Calculated properties

We ran PBEsol+DMFT on MgPd5 (space group Cmmm) and found that its largest lasting moment of a d shell in the paramagnet is 0.065 μB, its largest instantaneous moment of a d shell is 0.630 μB and its mass enhancement of the quasiparticles is 1.103.